Task: estimate the DFT (r2SCAN) result for PtVHf2 (space group No. 225).
Answer: mean atomic volume 17.8 Å³/atom

Task: estimate the vdW-DF2 result for Li3Au3H4F2 (space group Cm).
Answer: mean atomic volume 13.1 Å³/atom